DFT results

transition-state theory on optB88-vdW//r2SCAN+rVV10 predicts that H2 adsorbed on amorphous MoO3 with 4.1 OH per nm² (a model of molybdenum's native oxide) (1.46 nm² cell, gas at 10 Pa) (remark: not checked against measurements; one patch of a glass that a learned potential made) has a log10 θ_mol,eq (fractional, non-reactive) at 250 °C of -7.7.
ωB97M-V//ωB97X-D3(BJ) predicts that the gas-phase oxidative addition Ru(C2H5)Cp(CO) + SiH4 → RuH(C2H5)(SiH3)Cp(CO) (remark: this method missed its lab check on transition metals' reaction enthalpies; the bond is only partly broken in the product) has a ΔH_rxn at 298 K of -86.6 kJ/mol, a Gibbs free energy change for the reaction at 100 °C and 1 bar of -31.3 kJ/mol, a Gibbs free energy change for the reaction at 200 °C and 1 bar of -16.4 kJ/mol, a Gibbs free energy change for the reaction at 300 °C and 1 bar of -1.6 kJ/mol and a Gibbs free energy change for the reaction at 400 °C and 1 bar of 13.1 kJ/mol.